Computed values

Within DFT (r2SCAN), half-Heusler MgNiSb is found to have a cell volume per atom of 18.3 Å³/atom.
Within DFT (r2SCAN), LaNi2B2 (I4/mmm) is found to have a density ρ of 6.86 g/cm³, a signed distance to the hull of all other phases (positive above) of 96 meV atom⁻¹, a cohesive energy of 5.52 eV/atom and an electronic density of states at the Fermi level N(EF) of 0.67 per eV per atom.
Cu2MgSnSe4 (I-42m) (temperature: 300) was studied in r2SCAN+rVV10, where its κL along the highest-κ direction at 300 K (r2SCAN, BTE) equals 4.95 W/(m·K), its average lattice thermal conductivity κL at 300 K without isotope scattering (Boltzmann transport equation, r2SCAN) equals 4.72 W/(m·K), its Γ_4ph/Γ_total of heat-carrying phonons at 300 K (r2SCAN, BTE) equals 19.6 %, its thermal-conductivity-weighted median phonon mean free path at 300 K from r2SCAN BTE calculations equals 145.2 nm, its κph,a (300 K, r2SCAN BTE) equals 4.95 W/(m·K) and its lattice thermal conductivity along the b axis at 300 K (BTE, r2SCAN) equals 4.95 W/(m·K).
Within r2SCAN+rVV10, In4Se3 (Pnnm) is found to have a bulk modulus B0 of 34 GPa.
Y3Zr2N4 (C2/m) was studied in r2SCAN, from the optical spectrum, where its free-carrier plasma frequency ωp equals 2.74 eV.
aluminium monosulfide (AlS) (R3m) was studied in DFT (r2SCAN), where its density ρ equals 2.16 g/cm³, its signed distance to the hull of all other phases (positive above) equals 18 meV atom⁻¹ and its cohesive energy equals 4.29 eV/atom.
Within DFT (r2SCAN), a (10-10) slab of Zr5CuSb3 (P63/mcm) is found to have an E_surf of 1.24 J m⁻².
Within DFT (r2SCAN), Ti5Os (Cmmm) is found to have a formation energy per atom of -0.27 eV/atom.
Within DFT (r2SCAN), berthierite (FeSb2S4) is found to have a largest site-resolved magnetic moment of 3.37 μ_B, a Js of 0.00 T and a magnetic energy difference ΔE = E_other − EFM (lowest-energy other order) of -30 meV per magnetic atom.
Within DFT (r2SCAN), Mg2AuTaO6 (P21/m) is found to have a cell volume per atom of 11.4 Å³/atom.
Within DFT (r2SCAN), a (20-1) slab of Sc2AlN (C2/c) is found to have an E_surf of 1.66 J m⁻².
When Mn3.5Ga0.5N (alloy, perovskite, Pm-3m) is measured, the saturation moment per atom is 0.143 μB (0 K). Mn7GaN2 (P4/mmm) was studied in DFT (r2SCAN) (remark: the magnetic order is undecided), where its largest site-resolved magnetic moment equals 4.20 μ_B, its Js equals 0.92 T, its unsigned degree of spin polarisation at EF equals 45 % and its magnetic energy difference ΔE = E_other − EFM (lowest-energy other order) equals -96 meV per magnetic atom.